| formula | space group | theory | remark | net spin moment [μB/atom] | lab value |
|---|---|---|---|---|---|
| Ba10RuO11 | Immm | DFT (r2SCAN) | - | 0.00 | - |
| orthorhombic perovskite BaCeO3 | Pnma | r2SCAN+U | - | 0.00 | - |
| ScRhO3 | Ibca | HSEsol | - | 0.00 | - |
| HfAu3 | Pmmn | DFT (r2SCAN) | - | 0.00 | - |
| CaTi2Nb4N10 | P21/m | DFT (r2SCAN) | - | 0.00 | - |
| LiTa3S6 | P6322 | DFT (r2SCAN) | - | 0.00 | - |
| Pd3Cu21Ag2Au10 | Pmmm | DFT (r2SCAN) | - | 0.00 | - |
| LTO La2NiO4 | - | r2SCAN+U+rVV10 | - | 0.00 | - |
| CdBeTe2 | P-4m2 | DFT (r2SCAN) | - | 0.00 | - |
| low-temperature Ru2Ge3 | - | DFT (r2SCAN) | - | 0.00 | - |
| Ag6CuMn5F36 | P-1 | r2SCAN+U | the magnetic order is undecided | 0.21 | - |
| L12 FePd3 | - | DFT (r2SCAN) | - | 1.11 | saturation moment per atom 1.09 μB (Cu3Au type, 0 K, ordered state) |
| Th | Fm-3m | DFT (r2SCAN) | - | 0.00 | - |
| Na2MgSn | P63/mmc | DFT (r2SCAN) | - | 0.00 | - |
| MgMn8Al5S | I4/mmm | DFT (r2SCAN) | - | 0.00 | - |
| Ba3La2Sb3 | P63/mcm | DFT (r2SCAN) | - | 0.00 | - |